r2SCAN meta-GGA gives Ni6PtCoSi8 (Pm) (biaxially strained by -1% in the (001) plane) a longest Ni bond length in the first coordination shell of 2.756 Å and a strain perpendicular to the (001) plane of 1.030 %.
r2SCAN meta-GGA gives wolframite WNiO4 (under an applied pressure of 6 GPa) a longest Ni bond length in the first coordination shell of 2.033 Å and a dilatation ΔV/V of -3.127 %.
r2SCAN meta-GGA gives Ni5Al6 (Immm) a longest Ni bond length in the first coordination shell of 2.881 Å.
DFT (PBEsol) gives Ni7FeB4 (Cmm2) a longest Ni bond length in the first coordination shell of 2.679 Å.
r2SCAN meta-GGA gives Al5Ni2Ru3 (P2/m) (biaxially strained by +0.75% in the (001) plane) a longest Ni bond length in the first coordination shell of 3.045 Å and a strain perpendicular to the (001) plane of -0.540 %.
DFT (PBEsol) predicts that Ni2FeMn (Pmmm) (ε_[001] = +1.5%, uniaxial) (remark: not the ground state; doubtful) has a longest Ni bond length in the first coordination shell of 2.505 Å.
r2SCAN meta-GGA gives Cu3Ni2Ru (Pm) (biaxially strained by +1% in the (010) plane) a longest Ni bond length in the first coordination shell of 2.604 Å and a strain perpendicular to the (010) plane of -0.684 %.
r2SCAN meta-GGA gives NiZr2GeSi (C2/m) (biaxially strained by +1.2% in the (001) plane) a longest Ni bond length in the first coordination shell of 2.454 Å and a strain perpendicular to the (001) plane of -1.122 %.